With DFT-r2SCAN, we obtain for the (110) surface of NbAl3 in I4/mmm (D022 structure, 16.3 Å slab, relaxed in the 1×1 cell, cut between atomic planes 1.35 Å apart, with Al outermost on one side and Nb and Al on the other, on the side cut with Nb and Al outermost, for the Al atom 0.01 Å below the outermost atom) (remark: r2SCAN probably overstates the clean faces' magnetism) an outward relaxation relative to the bulk-terminated position of -0.02 Å, a lateral atomic relaxation from the bulk-truncated position of 0.22 Å, a Bader charge of 0.04 e and a closest Al–Al separation of 2.71 Å. Calculations on the germanium–lanthanum neutral-atom pair in isolation (lowest electronic state found, head-on collision, by centre-of-mass energy) with scalar-relativistic MP2 (remark: not checked against measurements) yield a distance of closest approach at 1 eV of 1.978 Å, a distance of closest approach at 3 eV of 1.886 Å, a distance of closest approach at 100 eV of 1.176 Å, a distance of closest approach at 300 eV of 0.911 Å, a distance of closest approach at 1000 eV of 0.668 Å and a distance of closest approach at 3000 eV of 0.472 Å. Calculations on ZnF* → Zn* + F* on Mo(110) with rev-vdW-DF2 (remark: this method missed its lab check; the saddle is mainly another motion than the bond's breaking) yield a forward barrier E_a,fwd, referenced to the adsorbed reactant of 0.04 eV. Calculations on a complex of substitutional Al on the Si site and substitutional Al on the Si site in alpha-quartz silica in P3221, no. 154 (charge -1, C1 symmetry, atom: the defect's Al, with 4 O as neighbours) with RPBE at r2SCAN's lattice yield a highest single-atom vibrational wavenumber with all other atoms frozen of 555 cm-1. With PBEsol ΔSCF on r2SCAN+rVV10 geometries, we obtain for a C atom (bonded to N and 3 C) of intact adsorbed tBuNH2 on bare RuAl(110) surface (coverage 1.00 per nm²) (remark: its lab check passed, but had no case like this; the hole is probably overscreened in this small cell) a C 1s BE (vs. E_F, one-point calibration to experiment) of 286.60 eV. Calculations on the aqueous conversion of [RuF(OH)2(H2O)3]⁺ (octahedral, triplet) to [RuF(OH)2(H2O)3]⁺ (octahedral, singlet) with LC-ωPBE-D3(BJ)/SMD//B3LYP-D4 with no outer waters (remark: not checked against measurements) yield a ΔG⦵ at 25 °C of 26.0 kJ mol⁻¹. With rev-vdW-DF2, we obtain for interstitial C in the Rh(111) subsurface (1.8 C atoms/nm², most stable site 2.15 to 4.3 Å deep) a maximum atomic displacement d_max in the host of 0.14 Å and a deformation energy E_def of the host lattice of 0.59 eV. Calculations on the aqueous conversion of [Mn(C2O4)(H2O)4] (octahedral, sextet, ligand bound by 2 carboxyl O) to [Mn(C2O4)(H2O)3] (trigonal bipyramidal, sextet, ligand bound by 2 carboxyl O) (balanced by liquid water; ligand, in any protonation state: oxalate) with ωB97M-V/SMD//B3LYP-D4 with no outer waters (remark: not checked against measurements) yield a ΔG⦵ at 25 °C of 13.1 kJ mol⁻¹. With ωB97M-V//ωB97X-D3(BJ), we obtain for Cl-atom loss on electron ionization of gaseous GaHFCl (products: GaHF⁺ + Cl + 2 e⁻) (remark: not checked against measurements) a 0 K thermochemical threshold energy of 12.24 eV. With scalar-relativistic LDA, we obtain for an isolated pair of neutral Cr and Ag atoms (lowest electronic state found, head-on collision, by centre-of-mass energy) (remark: not checked against measurements) a distance of closest approach at 1 eV of 1.857 Å, a distance of closest approach at 3 eV of 1.748 Å, a distance of closest approach at 10 eV of 1.550 Å, a distance of closest approach at 30 eV of 1.323 Å, a distance of closest approach at 100 eV of 1.047 Å and a distance of closest approach at 300 eV of 0.816 Å. With transition-state theory on HSE06-D3(BJ)//r2SCAN+rVV10, we obtain for the reaction N-H* + HfCl4 → N-HfCl3* + HCl at a full inhibitor layer of benzenethiol (bound by PhSH + NH2* → C6H5S* + NH3; 3.4 per nm²), less one molecule per cell, on amorphous Si3N4 with 4.3 NH2 and 4.3 NH per nm² (1.16 nm² cell, gas at 10 Pa) (remark: not checked against measurements; its edge-sharing tetrahedra may be unusually reactive; one patch of a glass that a learned potential made; the slab has a lower form; with estimated vibrations) an Arrhenius activation energy for reaction from the adsorbed state (250 °C) of 1.51 eV, a log k (base 10, k in s⁻¹) for the surface reaction from the adsorbed state at 250 °C of -1.4, a log10 of the reverse rate constant in s⁻¹ at 250 °C of 6.8, an Arrhenius activation energy of the gaseous product's desorption step, 250 °C of 0.38 eV, a base-10 logarithm of the product desorption rate constant in s⁻¹ at 250 °C of 12.1 and a log10 of the reaction probability per impingement at T = 250 °C of -5.2. With r2SCAN+rVV10 on rev-vdW-DF2 geometries, we obtain for an ordered monolayer of the carboxylic acid C13H10O2 (R-COOH → RCOO* + H*, R = biphenyl-4-yl, H* on a surface anion) on (001) face of bare monoclinic WO3 (3.69 molecules per nm², 2 per cell) (remark: not checked against measurements; protons moved, so the layer isn't quite the equation's product) an energy change per molecule on reaction of the gas with the uncoated surface (negative if energy is released) of -2.03 eV. With transition-state theory on rev-vdW-DF2//r2SCAN+rVV10, we obtain for the reaction O-H* + MoO2Cl2 → O-MoO2Cl* + HCl at a full inhibitor layer of aniline (bound by aniline + OH* → C6H6N* + H2O; 2.3 per nm²) on hydroxylated monoclinic ZrO2(-111), with 4.5 bridging OH per nm² (1.33 nm² cell, gas at 10 Pa) (remark: not checked against measurements; from a constrained structure, not a true saddle; the products lie above the transition state; the separated products may be too high; with estimated vibrations) a log10(r_net / s⁻¹) per site at 250 °C, competing reactions neglected of -1.6, a log10(r_net / s⁻¹) per site at 400 °C, competing reactions neglected of 0.3 and a log10(r_net / s⁻¹) per site at 550 °C, competing reactions neglected of 0.0. Calculations on substitutional Ru on the Mo site in 2H-molybdenum ditelluride with DD-RSH-CAM yield a photoluminescence linewidth at 300 K for recombination of a conduction-band electron with the defect in charge state +1 of 0.17 eV. Calculations on the gas-phase addition of BH3 to RuO4 to form RuH(O)3(BH2O) with PW6B95-D3(BJ)//ωB97X-D3(BJ) (ωB97X-V for some structures) (remark: not checked against measurements; DFT didn't confirm the whole path; spin-contaminated; a lower saddle may exist) yield a ΔH_TS (298 K, singlet, step 2 of 2, vs. separated reactants) of -38.1 kJ mol⁻¹. With PBEsol ΔSCF on HSE06 geometries, we obtain for a Si atom (bonded to 1 O at 1.64 Å and 3 Si at 2.40 to 2.58 Å; 1.3 Å from the defect's centre; 0.6 Å into the Si from the interface) at an O vacancy (charge 0; 0.3 Å into the Si from the interface) in a stack of (001)Si/SiO2 structure (remark: atoms' shifts narrowly missed their lab check; one small model of the interface; the frozen core made Si's shifts 12% too large in test molecules) a change in the same atom's Si 2p binding energy on introducing the defect of -0.64 eV, an initial-state component of the Si 2p CLS vs. the same atom in the defect-free cell of -0.20 eV and a final-state relaxation contribution to the Si 2p BE shift vs. the same atom with no defect of -0.44 eV.